DFT results

An O atom (neighbours Ga at 1.95 Å (which has 5 O), Zn at 1.99 Å (3 O), Zn at 2.10 Å (6 O), Zn at 2.25 Å (5 O); 3.06 Å from the defect) at an O vacancy holding one H (charge 0; as H on metal; the missing O was bonded to 2 In and 2 Zn; nearest metals Zn at 1.9 Å, In at 2.1 Å, In at 2.3 Å, Zn at 2.4 Å and Ga at 2.7 Å) in amorphous oxide with a metal composition of In:Ga:Zn = 2:1:2 was studied in LAK on r2SCAN geometries (remark: not checked against measurements; a learned potential made the glass; it may ionize in a larger cell; this form is never the stable one in HSE06), where its ¹⁷O isotropic hyperfine coupling constant equals -82.0 MHz, its smallest-magnitude principal value of the ¹⁷O hyperfine tensor equals -67.0 MHz, its intermediate-magnitude principal component of the oxygen-17 hyperfine interaction equals -67.0 MHz and its largest-magnitude principal value of the ¹⁷O hyperfine tensor equals -113 MHz.
one Mg atom on free-standing monolayer h-BN with a 21.8° tilt boundary of pentagons and heptagons, with B-B bonds (where it lands from below) was studied in r2SCAN+rVV10, where its QTAIM charge of Mg equals 0.08 e, its m_Hirshfeld(Mg) equals 0.00 μ_B, its net spin magnetization equals 0 μ_B, its shortest Mg-B distance equals 3.79 Å and its shortest Mg-N distance equals 3.88 Å.
Within PBEsol, the Sn_Fe defect in bcc Fe (Im-3m) (remark: the same calculation in RPBE missed its lab check) is found to have an isotropic elastic dipole (positive for lattice expansion) of 12.2 eV.
Within HSE06 on r2SCAN geometries, an O atom (bonded to 1 Ga and 3 Zn; 2.97 Å from the defect) at interstitial H (charge +1; as a hydroxyl; nearest metals Zn at 2.4 Å, In at 2.6 Å, Zn at 2.6 Å, Zn at 2.8 Å and In at 2.9 Å) in amorphous InGaZnO4 of low density (5.24 g/cm³) (remark: such values missed their lab check; a learned potential made the glass; the sign means little, as η is near 1) is found to have a ¹⁷O C_Q of -2.63 MHz.
gaseous Mo(iPrCp) (name: (isopropylcyclopentadienyl)molybdenum) was studied in ωB97M-V//ωB97X-D3(BJ), where its spin-state splitting E_doublet − E_sextet (electronic energies) equals 0.17 eV and its relative electronic energy of the quartet state (sextet = 0) equals 0.25 eV.
Within HSE06, V_O + N near the interface of a-Al2O3 on a-InGaZn4O7 (0.2 Å into the a-Al2O3 from interface 1) (remark: one site in one model) is found to have a net spin moment of the cell at charge +2 of 1 μ_B, a N–O bond length, the shortest bond of the N atom, in charge state +2 of 1.362 Å, an IAO atomic charge of N for the defect in charge state +2 of -0.31 e and a largest atomic Hirshfeld spin population, on N, charge state +2 of 0.64 μ_B.
Within r2SCAN+SOC, Sr4In2N (I41/amd) (r2SCAN-relaxed structure) is found to have a product of bulk resistivity and electron mean free path for current along a, with constant mean free path of 30.4 ×10⁻¹⁶ Ω m², a (ρ₀λ)_c, constant mean free path of 179 ×10⁻¹⁶ Ω m² and a ρ·λ (constant-MFP model, with ρ taken as 3/Tr σ) of 42.0 ×10⁻¹⁶ Ω m².
Within r²SCAN, a Zn atom (neighbours O at 1.86, 1.94 and 1.95 Å; nearest metal Ga at 3.13 Å; 2.93 Å from the defect) at interstitial H (charge +1; as a hydroxyl; nearest metals Ga at 2.5 Å, Ga at 2.5 Å, Zn at 2.6 Å, Zn at 2.9 Å and Ga at 3.1 Å) in a-Ga-Zn-O (cation ratio Ga:Zn = 5:1) (remark: not checked against measurements; a learned potential made the glass; without the cell's charged background, about 0.2 eV higher per unit of positive charge; with the core hole its sign may differ) is found to have a Zn 1s binding energy shift in the initial-state approximation, relative to the Zn mean in the pristine film of 1.02 eV and an initial-state ΔBE(Zn 1s) vs. the same atom without the defect of 0.86 eV.
KAu4In6 (P-6m2) (r2SCAN-relaxed structure) was studied in r2SCAN + Boltzmann transport with a constant relaxation time (remark: this method missed its lab check on Hall coefficients for a constant mean free path), where its low-field ordinary Hall constant at 295 K for a field applied along the a direction (positive if hole-like) equals 1.96 ×10⁻¹⁰ m³/C, its RH (ordinary, B → 0, B ∥ c, T = 295 K, negative if electron-like) equals 7.13 ×10⁻¹⁰ m³/C and its orientationally averaged weak-field ordinary Hall coefficient at 295 K equals 3.69 ×10⁻¹⁰ m³/C.
Within CCSD(T)//ωB97X-D3(BJ), the gas-phase dissociative ionization e⁻ + SiH2(OEt)2 → SiH2(OEt) + OEt⁺ (rearranged) + 2 e⁻ (remark: not checked against measurements) is found to have a thermochemical onset at 0 K of 11.42 eV.
The V_Si defect in α-quartz SiO2 (P3221) (charge 0, atom: O with 2 Si at 1.59 Å, 2.5 Å from the defect) was studied in r²SCAN, where its net Bader charge on O in the ground state equals -1.62 e and its Bader charge difference Δq of O (defective minus pristine crystal) equals 0.00 e.
Cleavage on the (210) plane of MgO (Fm-3m) was studied in r²SCAN (remark: this method missed its lab check; leaves out plastic flow and lattice trapping), where its lowest mode-I Griffith critical stress intensity KG among all crack-front directions equals 1.03 MPa m^0.5 and its maximum Griffith mode-I fracture toughness over crack-front directions equals 1.05 MPa m^0.5.
The Sn_P defect in 3C-GaP (q = -1, no scattering by free electrons or holes) was studied in PBEsol (partly with r2SCAN force constants) + T-matrix and Boltzmann transport (remark: the same calculation in r2SCAN missed its lab check on dopants that give free carriers; the defect's scattering is probably a little low), where its κL at 300 K with 1 × 10¹⁷ defects/cm³ equals 95.9 W/m·K, its κ_lat(300 K) at a defect concentration of 1×10¹⁸ cm⁻³ equals 89.0 W/m·K, its κph (T = 300 K, n_def = 1 × 10¹⁹ cm⁻³) equals 65.7 W/m·K, its κL at 300 K with 1 × 10²⁰ defects/cm³ equals 35.9 W/m·K and its phonon thermal conductivity at 300 K and a defect density of 1 × 10²¹ cm⁻³ equals 15.9 W/m·K.
the gas-phase dissociation BBr3(NCMe) → BBr2(NCMe) + Br (NCMe: acetonitrile) was studied in r2SCAN-D4//ωB97X-D3(BJ) (remark: not checked against measurements), where its bond cleavage energy at 0 K equals 2.72 eV.
Within B2GP-PLYP-D3(BJ)//ωB97X-D3(BJ), the gas-phase dissociative electron attachment e⁻ + AlCl3(NHMe2) → AlCl2(NHMe2) + Cl⁻ (remark: not checked against measurements) is found to have a thermochemical onset at 0 K of 1.86 eV.
LiMo6S8 (R-3) (r2SCAN-relaxed structure) was studied in HSE06, where its product of bulk resistivity and electron mean free path for current along a, with constant mean free path equals 36.3 ×10⁻¹⁶ Ω m², its (ρ₀λ)_c, constant mean free path equals 33.1 ×10⁻¹⁶ Ω m² and its ρ·λ (constant-MFP model, with ρ taken as 3/Tr σ) equals 35.2 ×10⁻¹⁶ Ω m².
Within ωB97M-V/SMD//B3LYP-D4, the aqueous cleavage of the Si-C bond of Si(OSiH3)3-CH3 (a cluster model of a low-k organosilicate) by HF (3 further explicit waters, etchant at 1 mol/L, direct path with no adduct) (remark: this method missed its lab check) is found to have a gas-phase electronic component of the free-energy barrier at 25 °C of 134.7 kJ/mol, an implicit solvation contribution to the free energy barrier at 25 °C of -20.7 kJ/mol, a zero-point energy contribution to the Gibbs free energy of activation at 25 °C of 2.0 kJ/mol, a finite-temperature enthalpy correction to the Gibbs free energy barrier (without ZPVE) at 25 °C of -3.0 kJ/mol and an entropic contribution (−TΔS‡) to the Gibbs free energy of activation at 25 °C of 61.8 kJ/mol.
Within r2SCAN on r2SCAN+rVV10 geometries, a Ga atom (bonded to Si of the surface) of reacted GaCl3 (split into Ga (on Si) and 3 × Cl (on Si)) on unpassivated silicon (100) in the p(2×2) tilted-dimer structure (adsorbed at a surface density of 0.85 × 10¹⁴ per cm²) (remark: other products may be lower) is found to have a Ga Bader charge (ground state) of 0.51 e, a final-state partial charge on Ga from Bader analysis, including the charge of the core hole of 0.77 e and a change in adsorbate Bader electron population from the ground state to the core-hole state (overestimates electron transfer) of 0.62.
Within r2SCAN+rVV10, the polar Pca2₁ phase of Hf0.5Zr0.5O2 with 6.25 cat.% Ge ((001) film, biaxial strain ε = +1%, one quasi-random cation arrangement in a Hf15Zr15Ge2O64 cell) (remark: not checked against measurements) is found to have a one third of the trace of the static dielectric tensor at fixed strain of 25.7, a low-frequency dielectric constant along the growth direction at constant strain of 27.8, a direction-averaged optical permittivity of 4.83, a clamped static relative permittivity along a (long axis) of 19.9, a clamped static relative permittivity along b of 29.5 and a low-frequency dielectric constant along [001], the polar axis, at constant strain of 27.8.
Within ωB97M-V/C-PCM//B3LYP-D4, the aqueous cleavage of the Si-O bond of Si(OH)2-O in the ring Si(OH)2O(Si(OH)2O)3 (a cluster model of SiO2) by H3PO4 (3 additional explicit water molecules, 1 M etchant, associative mechanism) (remark: this method missed its lab check) is found to have a ΔGRC relative to isolated reactants (T = 25 °C) of -11.5 kJ/mol, a Gibbs free energy change at 25 °C from the separated reactants to transition state 1 (Si-O bond-forming step) of 45.8 kJ/mol, a relative Gibbs energy of the intermediate adduct (25 °C, separated reactants taken as zero) of 41.9 kJ/mol, a G(TS2) − G(separated reactants) for Si–O bond breaking with H transfer at 25 °C of 52.8 kJ/mol and a free energy of the product complex with respect to the isolated reactants at 25 °C of 11.2 kJ/mol.
Within rev-vdW-DF2 with HSE06 band edges, the Hf_As defect in monoclinic As2Te3 (Wyckoff position 4i, 6-fold coordinated by Te at 2.87 Å on average, Δμi = 0 for all elements (elemental references)) (remark: not checked against measurements) is found to have a midgap formation energy of -1.99 eV and an energetically most favorable charge state, Fermi level halfway between VBM and CBM of 1 e.
an SnS-type monolayer of SnS (at +2% strain along the zigzag axis with the other axis held, relaxed from a polar start) was studied in HSE06 on r2SCAN+rVV10 geometries (remark: not checked against measurements), where its in-plane electric polarisation (P_2D) equals 332 pC/m and its effective charge per metal atom averaged over the polar displacement equals 4.1 e.
CaPtP (Pmc21) (geometry optimized at the r²SCAN level, axis convention a < c < b) was studied in r2SCAN+SOC + Boltzmann transport with a constant relaxation time (remark: the same calculation in r2SCAN missed its lab check on Hall coefficients for a constant mean free path; its Fermi surface is small, so slight doping could change this greatly; it has a gap, or nearly one, in some functional, so may be no metal; a component's sign depends on the scattering that is assumed; so anisotropic that a polycrystal's value can lie far from the mean), where its low-field ordinary Hall constant at 295 K for a field applied along the a direction (positive if hole-like) equals 232 ×10⁻¹⁰ m³/C, its ordinary Hall effect (OHE) coefficient in a weak b-axis magnetic field at 295 K (negative for electrons) equals 128 ×10⁻¹⁰ m³/C, its RH (ordinary, B → 0, B ∥ c, T = 295 K, negative if electron-like) equals -12.6 ×10⁻¹⁰ m³/C and its orientationally averaged weak-field ordinary Hall coefficient at 295 K equals 116 ×10⁻¹⁰ m³/C.
Within RPBE, Ir (Fm-3m) (in biaxial tension in (111), equal strains in the plane, free along its normal) (remark: not checked against measurements; in r2SCAN an instability sets in before the peak) is found to have a biaxial σ_ideal (true stress, first peak) of 39.7 GPa and a biaxial engineering strain ε_peak corresponding to the peak stress of 13 %.
Within HSE06, Cl adatom on free-standing monolayer GaSe (remark: such sites, shapes and spins missed their lab check) is found to have a total spin moment, charge state +1 of 0.0 μ_B, a nearest-neighbour Cl–Ga distance in charge state +1 of 2.15 Å, a Bader charge of the Cl atom in charge state +1 of -0.58 e, a total spin moment, charge state 0 of 1 μ_B, a nearest-neighbour Cl–Ga distance in charge state 0 of 2.18 Å and a height of chlorine above the surface atomic plane of the 2D layer (charge state 0) of 2.75 Å.
CaCu2Ge2 (I4/mmm) ((110) top surface, current in that plane and perpendicular to [1-10], single crystal with fully diffuse surfaces) was studied in r2SCAN + a Boltzmann size-effect model (remark: not checked against measurements; its bulk resistivity comes from a calculation that missed its lab check), where its resistivity at 295 K for a film thickness of 5 nm equals 15.0 μΩ cm, its resistivity at 295 K for a film thickness of 10 nm equals 11.3 μΩ cm and its resistivity at 295 K for a film thickness of 20 nm equals 9.21 μΩ cm.
interstitial N2 in a-InGaZnO with In:Ga:Zn = 2:1:3 (void-adjacent site where it sits as molecular N2 in charge state 0, neither N bonded to a metal, EF at the CBM, relative to N2 gas) was studied in HSE06 (relaxed in HSE06) (remark: a learned potential made the glass; not checked against measurements; without dispersion; one site in one model), where its formation energy in charge state 0 equals 0.91 eV.
Cleavage on the (01-12) plane of Al2O3 (R-3c) (corundum-type structure, cut between atomic planes 1.35 Å apart, with O outermost on both sides) was studied in r²SCAN, where its rigid-body separation energy E_sep at a crack opening of 0.15 Å equals 0.253 J/m^2, its rigid-body separation energy E_sep at a crack opening of 0.3 Å equals 0.801 J/m^2, its rigid-body separation energy E_sep at a crack opening of 0.41 Å equals 1.268 J/m^2, its rigid-body separation energy E_sep at a crack opening of 0.45 Å equals 1.440 J/m^2, its rigid-body separation energy E_sep at a crack opening of 0.6 Å equals 2.064 J/m^2 and its rigid-body separation energy E_sep at a crack opening of 0.8 Å equals 2.792 J/m^2.
Within BEEF-vdW on rescaled rev-vdW-DF2 geometries, Ti-doped Rh(110) (one substitutional Ti in the topmost layer) (remark: the same calculation in rev-vdW-DF2 missed its lab check on pure metals) is found to have a substitution energy of Ti for Rh relative to bulk Ti and bulk Rh of -2.27 eV and a segregation energy relative to the equivalent site 5.2 Å below the surface (negative if this site is favored) of 0.19 eV.
Al(CH3) adsorbed on Al/Ir-terminated IrAl(110) (1.02 nm² of surface per periodic cell) was studied in RPBE//rev-vdW-DF2 (remark: not checked against measurements; at best metastable in rev-vdW-DF2; a forced packing, past saturation), where its average formation energy per adsorbate at a coverage of 11.7 nm⁻², relative to bulk Al and gas-phase CH4 and H2 equals 0.86 eV.
Within optB88-vdW//r2SCAN+rVV10, the reaction Hf(NMe2)4 → C8H23HfN4* + H* (by C-H scission, on the surface's metal atoms; Hf(NMe2)4 = tetrakis(dimethylamido)hafnium) at a full inhibitor layer of bis(dimethylamino)dimethylsilane (bound by SiMe2(NMe2)2 → SiC4H12N* + C2H6N*; 1.1 per nm²), less one molecule per cell, on pristine (100) surface of TiN (cell footprint 1.78 nm²) (remark: not checked against measurements; no path to this product was searched) is found to have a ΔE_rxn (separated reactants → adsorbed products) of -2.20 eV.
Within r2SCAN+rVV10, OH on bare h-La2O3(0001) (not dissociated, surface concentration 0.83E14 cm-2) is found to have an E_def,surf of 2.18 eV, an adsorbate deformation energy of 0.01 eV, an adsorbate-surface interaction energy E_int at the adsorbed geometry of -3.76 eV, an E_ads,nl (nonlocal dispersion part of the adsorption energy) of -0.09 eV, a change in zero-point energy upon adsorption of 0.12 eV and a highest harmonic ν̃ of the adsorbate of 3821 cm-1.